{"formula": "ZrSnS3Te", "sg": "P3m1, No. 156", "xc": "vdW-DF2", "DOS near EF (about ±0.2 eV) [states/eV per atom]": 0.165}
{"formula": "YPd2Ge2", "sg": "I4/mmm, No. 139", "case": "-0.5% uniaxial deformation along [100]", "xc": "TPSS", "DOS near EF (about ±0.2 eV) [states/eV per atom]": 0.519}
{"formula": "CoAuSn2", "sg": "P-3m1", "xc": "HSE", "DOS near EF (about ±0.2 eV) [states/eV per atom]": 0.395, "mean Fermi speed [10⁵ m/s]": 8.913}
{"formula": "Ta2Pb", "sg": "I4/mmm, No. 139", "case": "-3.6% biaxial strain parallel to (110), zero out-of-plane strain", "xc": "M06-SX", "DOS near EF (about ±0.2 eV) [states/eV per atom]": 0.231, "mean Fermi speed [10⁵ m/s]": 7.794}